Q: What does r²SCAN+rVV10 give for the etch step (*O)2SiF2 + Cl2(g) → (*O)SiClF2 + *OCl (Cl2 breaking the Si-O back bond) on α-quartz SiO2 (0001), 9.7 F/nm² (A = 1.44 nm² per surface cell) (remark: not checked against measurements)?
A: The adsorption energy before reaction (negative if bound) is -0.22 eV, the reaction energy (from the separated reactants to the product) is 1.80 eV and the reaction energy (from the separated reactants to the product, at the best site found) is 1.72 eV.